r²SCAN molecular dynamics gives one impact of a neutral 25 eV Ar atom on hydroxylated monoclinic HfO2(001), with 7.6 bridging OH per nm², after adding 7.6 HF per nm² (incident along the normal, aimed at a point 0.1 Å from the highest Hf atom, on a line that passes 0.70 Å from F at the top and 1.99 Å from H at the top, slab at 0 K) (remark: the total energy wasn't well conserved; one trajectory, not a mean) a kinetic energy of the retained atoms at the end of the 450 fs run of 4.71 eV, a change in potential energy ΔU at the end of the trajectory, t = 450 fs of 7.62 eV and a time-integrated power lost through damping to the surrounding solid at the end of the 450 fs trajectory of 8.29 eV. r²SCAN molecular dynamics predicts that one impact of a neutral 5 eV O atom on monolayer hexagonal BN (h-BN), freestanding (incident along the normal, aimed at a point 0.1 Å from the highest B atom, on a line that passes 0.10 Å from B at the top and 1.38 Å from N at the top, slab at 0 K) (remark: the total energy wasn't well conserved; one trajectory, not a mean) has a kinetic energy of the retained atoms at the end of the 144 fs run of 2.13 eV, a change in potential energy ΔU at the end of the trajectory, t = 144 fs of 1.93 eV and a time-integrated power lost through damping to the surrounding solid at the end of the 144 fs trajectory of 0.19 eV.